DFT results

r2SCAN gives Mg3V2O8 (Cmce) (remark: doubtful) a conduction-band effective mass of 4.98 m₀. r2SCAN predicts that a 2D form of NbSe2Cl2 has a conduction-band effective mass of 1.37 m₀. PBEsol+D3(BJ) gives potassium hexafluoroaluminate (K3AlF6) (R-3, no. 148) a conduction-band effective mass of 0.54 m₀. LDA predicts that half-Heusler YNiSb (+1.6% biaxial strain in the (001) plane, other dimensions held) (remark: doubtful: the gap is so narrow that the bands may be inverted) has a conduction-band effective mass of 0.78 m₀.